First-principles data

DFT-PBEsol gives Mn3 Si2 in R-3m, #166 a magnetization M of 0.58 μ_B/atom.
r²SCAN+D4 predicts that a (111)-oriented Ag3 In8 Zn1 surface in Pm-3m, #221 (3.8 Å thick film) has a WF of 4.08 eV.
MS0 predicts that LiAuS2 in C2/m has a volume per atom of 19.3 A^3/atom.
DFT-HSE06 gives a (110)-oriented Br4 I2 Rb2 Ti1 surface in C2/m, #12 (12.4 Å thick film) an avg. NN distance rNN of 2.801 Å, a height difference between the highest and lowest nuclei in the film of 10.06 Å and a shortest interatomic distance of 2.480 Å.
DFT-PBEsol predicts that a (110) film of Fe5 O8 (thickness of about 10 Å, with substitution of the outermost O by Se) has a DOS near EF (about ±0.2 eV) of 0.706 states/eV per atom, a spin polarization near the Fermi level of -94.69 % and a largest atomic spin magnetic moment of 3.492 Bohr magnetons.
DFT-HSE06 predicts that As-site S (next to 1 Al and 3 Ga) in ordered Ga0.5Al0.5As0.25Sb0.75 in Pm, #6 (on 1 of 4 sublattice sites) has a calculated maximum gap around the Fermi energy of 0.598 eV and a calculated occupied-unoccupied gap of 0.000 eV.
DFT (LDA) predicts that ordered Mg0.75Zn0.25Te in Cm, #8 has an effective mass of electrons of 0.14 mₑ.
DFT-PBEsol gives Al substituting for Sn in SnS2 in I-42d (1 in 10) a calculated maximum gap around the Fermi energy of 1.683 eV and a calculated occupied-unoccupied gap of 0.000 eV. In the lab, undoped SnS2 (CdI2 type, P-3m1) shows a band gap of 2.21 eV (single crystal, 300 K, indirect, allowed transitions, optical absorption).
AM05 predicts that C3 Si1 Ta1 W1 in Cm, #8 has a DOS near EF (about ±0.4 eV) of 0.395 states/eV per atom.
MS1 gives a (10-10)-oriented Au3 Sc4 Sn1 surface in R-3m, #166 (6.9 Å thick film) a DOS near EF (about ±0.2 eV) of 0.754 states/eV per atom.
DFT-PBEsol gives a (11-20)-oriented ordered Sc0.4In0.6N surface in R3m, #160 (3.5 Å thick film) an electron affinity χ of 3.14 eV.
DFT-HSE06 gives ordered Ca3Sn0.5Si0.25Ge0.25O in Pmm2, #25 a volume per atom of 21.8 A^3/atom.
DFT-HSE06 predicts that Se-site Ge in 1T-tin diselenide in P-3m1, #164 (on 1 of 18 sublattice sites) has a calculated occupied-unoccupied gap of 0.000 eV.
r²SCAN+rVV10 predicts that a sheet of Ag1 H1 S1 in Aem2, #39 (1 ML) has an E_vac − E_VBM of 5.55 eV.
DFT-r2SCAN gives a neutral Hf-on-Pd antisite (14-fold site) in Hf3 Pd4 in R-3, #148 (28-atom simulation cell) a mean radial displacement of the defect's first coordination shell (positive outward) of -0.004 Å and a max. displacement of host atoms of 0.171 Å.
DFT (LDA) gives ordered HgS0.4Te0.6 in I-4m2, #119 a frequency of the lowest Γ-point optical mode (negative values denote imaginary frequencies) of 12.23 cm^-1.
DFT-HSE06 gives a (100)-oriented F5 Fr2 O1 V1 surface in I4mm, #107 (9.5 Å thick film) an avg. NN distance rNN of 2.086 Å, a height difference between the highest and lowest nuclei in the film of 8.914 Å and a shortest interatomic distance of 1.586 Å.
PET-OMat-S (machine-learned potential) predicts that Sc-site Mg (site 2 of 2) in Ga1 N4 Sc2 Y1 in Pm, #6 (on 1 of 8 sublattice sites) has an energy of substitution of 2.89 eV.
HISS gives a (010)-oriented Au3 La3 Mg2 Sn1 surface in Amm2, #38 (6.5 Å thick film) a calculated E_gap of 0.00 eV.
DFT-r2SCAN predicts that the (010) surface of Ba2Y2O5 in C2/m (4.3 Å film) has a calculated minimum direct band gap of 3.064 eV.
HSE06+D3(BJ) predicts that a neutral Zr-on-Sn antisite in Hf2 Se10 Sn2 Zr1 in P-3m1, #164 (45-atom simulation cell) has a calculated maximum gap around the Fermi energy of 0.715 eV and a calculated occupied-unoccupied gap of 0.715 eV.
HSE06+D3 gives a sheet of ScI3 in R-3 (4 layers) an avg. NN distance rNN of 2.882 Å, a thickness d from the bottommost to the topmost atom of 24.46 Å and an average layer spacing d_avg of 7.038 Å.
DFT-r2SCAN gives N-site B (next to 2 Hf, 2 Nb and 2 Ti) in Hf1 N4 Nb1 Ti2 in Cmmm, #65 (on 1 of 16 sublattice sites) a DOS near EF (about ±0.4 eV) of 0.391 states/eV per atom.
HISS gives the (110) surface of FeCoNi4 in Pmm2 (4.0 Å film) (remark: doubtful: it includes the strain energy of another functional's geometry) a surface energy per unit area of 1.45 J m⁻².